- a-Ta2O5 slab with 4.7 surface OH per nm², reaction O-H* + HfCl4 → O-HfCl3* + HCl at a full inhibitor layer of butylphosphonic acid (bound by BuPO3H2 + OH* → PC4H10O3* + H2O; 4.7 per nm²), less one molecule per cell,, surface cell area 1.27 nm², p = 10 Pa: transition-state theory on optB88-vdW//r²SCAN+rVV10 (remark: not checked against measurements; an unconfirmed saddle; one patch of a glass that a learned potential made; the reference layer relaxed to a lower form; the slab has a lower form; with estimated vibrations) log10 of the first-order rate constant for reaction of the adsorbed species, in s⁻¹, at 250 °C -7.9
- Pt(111) (clean surface), reaction MoO2Cl2 → MoO2Cl* + Cl* at a full inhibitor layer of (dimethylamino)trimethylsilane (bound by SiMe3(NMe2) → SiC5H14N* + ½ H2; 1.8 per nm²), surface cell area 1.67 nm², p = 10 Pa: transition-state theory on optB88-vdW//r²SCAN+rVV10 (remark: not checked against measurements; with estimated vibrations) log10 of the first-order rate constant for reaction of the adsorbed species, in s⁻¹, at 400 °C 12.8, log10 of the rate constant of the reverse reaction in s⁻¹ at 400 °C 12.2, log10 of the forward turnover frequency in s⁻¹ at 400 °C, neglecting the reverse reaction 4.1
- a-SiO2 slab with 4.1 surface OH per nm², reaction O-[C3H9Si]* + Ru(EtCp)2 → O-Ru(EtCp)* + [C3H9Si]EtCp (Ru(EtCp)2 = bis(ethylcyclopentadienyl)ruthenium) at a full inhibitor layer of hexamethyldisilazane (bound by SiMe3(NHSiMe3) + H* → SiC3H9* + SiC3H11N; 2.8 per nm²), less one molecule per cell,, surface cell area 1.45 nm², p = 10 Pa: transition-state theory on ωB97M-V//r²SCAN+rVV10 (remark: not checked against measurements; a higher saddle may lie on the way; from a constrained structure, not a true saddle; one patch of a glass that a learned potential made; the slab has a lower form; with estimated vibrations) log10 of the first-order rate constant for reaction of the adsorbed species, in s⁻¹, at 250 °C -26.0
- W(110) (clean surface), reaction MoO2Cl2 → MoO2Cl* + Cl* at a full inhibitor layer of butylphosphonic acid (bound by BuPO3H2 → PC4H10O3* + ½ H2; 5.4 per nm²), less one molecule per cell,, surface cell area 1.48 nm², p = 10 Pa: transition-state theory on optB88-vdW//r²SCAN+rVV10 (remark: not checked against measurements; from a constrained structure, not a true saddle; the adsorbed precursor is ionized, so this holds only at about one per cell; the inhibitors move aside, over an unknown barrier; the reference layer relaxed to a lower form; the top may be a constrained point on the way into the layer; with estimated vibrations) log10 of the first-order rate constant for reaction of the adsorbed species, in s⁻¹, at 400 °C 4.9
- bare Ru(0001), reaction [C6H17N2Si]* + Hf(NEtMe)4 → NEtMe* + [C6H17N2Si]Hf(NEtMe)3* (Hf(NEtMe)4 = tetrakis(ethylmethylamido)hafnium) at a full inhibitor layer of bis(dimethylamino)dimethylsilane (bound by SiMe2(NMe2)2 → SiC6H17N2* + ½ H2; 1.9 per nm²), less one molecule per cell,, 1.57 nm² cell, gas at 10 Pa: transition-state theory on rev-vdW-DF2//r²SCAN+rVV10 (remark: not checked against measurements; from a constrained structure, not a true saddle; with estimated vibrations) log10 of the first-order rate constant for reaction of the adsorbed species, in s⁻¹, at 250 °C -15.2
- Cu(111) (clean surface), reaction [C4H9S]* + AlMe3 → Me* + [C4H9S]AlMe2 (AlMe3 = trimethylaluminium) at a full inhibitor layer of butanethiol (bound by BuSH → C4H9S* + ½ H2; 6.1 per nm²), less one molecule per cell,, surface cell area 1.48 nm², p = 10 Pa: transition-state theory on rev-vdW-DF2//r²SCAN+rVV10 (remark: not checked against measurements; with estimated vibrations) log10 of the first-order rate constant for reaction of the adsorbed species, in s⁻¹, at 250 °C 1.1
- NH2/NH-terminated amorphous Si3N4 (4.3 NH2/nm², 4.3 NH/nm²), reaction N-H* + Ru(tmm)(CO)3 → N-Ru(CO)3(tmm·H)* (Ru(tmm)(CO)3 = tricarbonyl(trimethylenemethane)ruthenium) at a full inhibitor layer of trichloro(propyl)silane (bound by Si(nPr)Cl3 + H* → SiC3H7Cl2* + HCl; 2.6 per nm²), surface cell area 1.16 nm², p = 10 Pa: transition-state theory on rev-vdW-DF2//r²SCAN+rVV10 (remark: not checked against measurements; a higher saddle may lie on the way; from a constrained structure, not a true saddle; its edge-sharing tetrahedra may be unusually reactive; one patch of a glass that a learned potential made; the slab has a lower form; with estimated vibrations) log10 of the first-order rate constant for reaction of the adsorbed species, in s⁻¹, at 250 °C -14.8
- bare TiN(100) surface, reaction Ru(dmbd)(CO)3 → Ru(CO)3* + dmbd* (Ru(dmbd)(CO)3 = tricarbonyl(2,3-dimethylbutadiene)ruthenium) at a full inhibitor layer of ethanol (bound by EtOH → C2H5O* + ½ H2; 6.7 per nm²), less one molecule per cell,, surface cell area 1.78 nm², p = 10 Pa: transition-state theory on optB88-vdW//r²SCAN+rVV10 (remark: not checked against measurements; a structure isn't fully relaxed; from a constrained structure, not a true saddle; its electronic state is in doubt; with estimated vibrations) log10 of the first-order rate constant for reaction of the adsorbed species, in s⁻¹, at 250 °C -10.0
- a-TiO2 slab with 4.1 surface OH per nm², reaction Hf(MeCp)2Me(OMe) → Hf(MeCp)2(OMe)* + Me* (Hf(MeCp)2Me(OMe) = methoxo(methyl)bis(methylcyclopentadienyl)hafnium), surface cell area 1.46 nm², p = 10 Pa: transition-state theory on HSE06-D3(BJ)//r²SCAN+rVV10 (remark: r2SCAN+rVV10 missed its lab check on sticking probabilities; a lower path may exist; one patch of a glass that a learned potential made; the saddle covers only part of the step; with estimated vibrations) log10 of the first-order rate constant for reaction of the adsorbed species, in s⁻¹, at 250 °C 4.0
- a-HfO2 slab with 6.7 surface OH per nm², reaction O-H* + Hf(MeCp)2Me2 → O-Hf(MeCp)Me2* + MeCpH (Hf(MeCp)2Me2 = dimethylbis(methylcyclopentadienyl)hafnium) at a full inhibitor layer of bis(dimethylamino)dimethylsilane (bound by SiMe2(NMe2)2 + H* → SiC4H12N* + C2H7N; 1.7 per nm²), less one molecule per cell,, surface cell area 1.19 nm², p = 10 Pa: transition-state theory on ωB97M-V//r²SCAN+rVV10 (remark: not checked against measurements; an unconfirmed saddle; one patch of a glass that a learned potential made; with estimated vibrations) log10 of the first-order rate constant for reaction of the adsorbed species, in s⁻¹, at 250 °C -13.8
- a-Al2O3 slab with 7.2 surface OH per nm², reaction MoCl5 → MoCl4* + Cl* at a full inhibitor layer of pyrrole (bound by pyrrole + OH* → C4H4N* + H2O; 2.7 per nm²), surface cell area 1.11 nm², p = 10 Pa: transition-state theory on HSE06-D3(BJ)//r²SCAN+rVV10 (remark: not checked against measurements; its electronic state is in doubt; one patch of a glass that a learned potential made; the slab has a lower form; with estimated vibrations) log10 of the first-order rate constant for reaction of the adsorbed species, in s⁻¹, at 400 °C 3.2
- Mo(110) (clean surface), reaction EtOH → C2H5O* + H* (by C-H scission; EtOH = ethanol), surface cell area 1.12 nm², p = 10 Pa: transition-state theory on optB88-vdW//r²SCAN+rVV10 (remark: r2SCAN+rVV10 missed its lab check on sticking probabilities; with estimated vibrations) log10 of the first-order rate constant for reaction of the adsorbed species, in s⁻¹, at 250 °C 7.4